{"compound": "Co2Ni3Cu2", "space_group": "Cm", "method": "DFT (PBEsol)", "mass density [g cm⁻³]": 9.385, "average nearest-neighbor distance ⟨dNN⟩ [Å]": 2.430, "unit-cell edge length a [Å]": 10.74, "b-axis length [Å]": 2.463, "length of lattice vector c [Å]": 6.073, "β (conventional cell) [°]": 111.9}
{"compound": "In4Bi3Sb", "space_group": "I4mm, no. 107", "method": "DFT (PBEsol)", "mass density [g cm⁻³]": 8.690, "average nearest-neighbor distance ⟨dNN⟩ [Å]": 3.063, "unit-cell edge length a [Å]": 6.878, "length of lattice vector c [Å]": 9.760, "mean Bi–neighbor distance (4 nearest neighbors) [Å]": 3.103, "mean Sb–neighbor distance (4 nearest neighbors) [Å]": 3.040}
{"compound": "Ba2Y2AgAuTe6", "space_group": "Amm2", "method": "DFT (r2SCAN)", "mass density [g cm⁻³]": 6.473, "average nearest-neighbor distance ⟨dNN⟩ [Å]": 2.954, "unit-cell edge length a [Å]": 11.50, "b-axis length [Å]": 4.505, "length of lattice vector c [Å]": 15.09, "mean Ag–neighbor distance (4 nearest neighbors) [Å]": 2.801}
{"compound": "CuAgSn2Zn2Mn2Se8", "space_group": "C2", "method": "DFT (PBEsol)", "mass density [g cm⁻³]": 5.360, "average nearest-neighbor distance ⟨dNN⟩ [Å]": 2.474, "unit-cell edge length a [Å]": 8.225, "b-axis length [Å]": 11.73, "length of lattice vector c [Å]": 8.230, "β (conventional cell) [°]": 90.08}
{"compound": "Co2PtNi6", "space_group": "C2/m, no. 12", "method": "DFT (PBEsol)", "mass density [g cm⁻³]": 11.17, "average nearest-neighbor distance ⟨dNN⟩ [Å]": 2.438, "mean Pt–neighbor distance (12 nearest neighbors) [Å]": 2.533}
{"compound": "ordered In0.25Al0.625Ga0.125Te0.375Se0.125S0.5", "space_group": "Cm, no. 8", "method": "HSE06+D3", "mass density [g cm⁻³]": 3.963, "average nearest-neighbor distance ⟨dNN⟩ [Å]": 2.490, "unit-cell edge length a [Å]": 34.38, "b-axis length [Å]": 3.837, "length of lattice vector c [Å]": 6.631, "β (conventional cell) [°]": 101.0}
{"compound": "ordered Ti4Si0.5Ge0.5C2S", "space_group": "Imm2, no. 44", "method": "DFT (r2SCAN)", "mass density [g cm⁻³]": 4.820, "average nearest-neighbor distance ⟨dNN⟩ [Å]": 2.254, "unit-cell edge length a [Å]": 3.134, "b-axis length [Å]": 24.09, "length of lattice vector c [Å]": 5.438, "mean Si–neighbor distance (6 nearest neighbors) [Å]": 2.718}
{"compound": "BaPb3SeS3", "space_group": "I4/mmm, no. 139", "method": "hybrid DFT (HSE06)", "mass density [g cm⁻³]": 6.698, "average nearest-neighbor distance ⟨dNN⟩ [Å]": 2.991, "unit-cell edge length a [Å]": 6.142, "length of lattice vector c [Å]": 24.55, "mean S–neighbor distance (6 nearest neighbors) [Å]": 3.065, "mean Se–neighbor distance (6 nearest neighbors) [Å]": 3.087}
{"compound": "GaF3", "space_group": "R-3m, no. 166", "method": "DFT (r2SCAN)", "mass density [g cm⁻³]": 3.919, "expt.": "GaF3 (R-3c): density 4.47 g/cm³ (298 K)"}
{"compound": "In4BiSb3O8", "space_group": "R-3m, no. 166", "method": "DFT (r2SCAN)", "mass density [g cm⁻³]": 7.463, "average nearest-neighbor distance ⟨dNN⟩ [Å]": 2.221, "unit-cell edge length a [Å]": 6.635, "length of lattice vector c [Å]": 20.34, "mean Bi–neighbor distance (2 nearest neighbors) [Å]": 2.348, "mean Sb–neighbor distance (2 nearest neighbors) [Å]": 2.288}
{"compound": "DyTi2In4", "space_group": "I4/mmm", "method": "DFT (PBEsol)", "mass density [g cm⁻³]": 8.002, "average nearest-neighbor distance ⟨dNN⟩ [Å]": 2.920, "unit-cell edge length a [Å]": 7.252, "length of lattice vector c [Å]": 5.662, "mean In–neighbor distance (9 nearest neighbors) [Å]": 2.977}
{"compound": "ordered Zn2S0.5Se0.5Po", "space_group": "I-42m, no. 121", "method": "DFT (PBEsol)", "mass density [g cm⁻³]": 6.430, "average nearest-neighbor distance ⟨dNN⟩ [Å]": 2.465, "unit-cell edge length a [Å]": 5.890, "length of lattice vector c [Å]": 11.77, "mean Po–neighbor distance (4 nearest neighbors) [Å]": 2.670}
{"compound": "Nb4W2Si3Ge", "space_group": "Amm2", "method": "DFT (r2SCAN)", "mass density [g cm⁻³]": 9.603, "average nearest-neighbor distance ⟨dNN⟩ [Å]": 2.524, "unit-cell edge length a [Å]": 3.540, "b-axis length [Å]": 9.361, "length of lattice vector c [Å]": 9.354, "mean Si–neighbor distance (9 nearest neighbors) [Å]": 2.597}
{"compound": "Ba4Cu3", "space_group": "C2/m, no. 12", "method": "DFT (r2SCAN)", "mass density [g cm⁻³]": 4.605, "average nearest-neighbor distance ⟨dNN⟩ [Å]": 2.856, "unit-cell edge length a [Å]": 15.20, "b-axis length [Å]": 4.944, "length of lattice vector c [Å]": 8.310, "β (conventional cell) [°]": 121.3}
{"compound": "HfSc5Ru8In2", "space_group": "P2/m", "method": "DFT (r2SCAN)", "mass density [g cm⁻³]": 9.140, "average nearest-neighbor distance ⟨dNN⟩ [Å]": 2.741, "unit-cell edge length a [Å]": 7.816, "b-axis length [Å]": 4.531, "length of lattice vector c [Å]": 7.851, "β (conventional cell) [°]": 109.6}
{"compound": "Hf6P3SeS5", "space_group": "Cm, no. 8", "method": "r2SCAN+D3(BJ)", "mass density [g cm⁻³]": 7.582, "average nearest-neighbor distance ⟨dNN⟩ [Å]": 2.550, "unit-cell edge length a [Å]": 6.297, "b-axis length [Å]": 10.91, "length of lattice vector c [Å]": 9.191, "β (conventional cell) [°]": 103.2}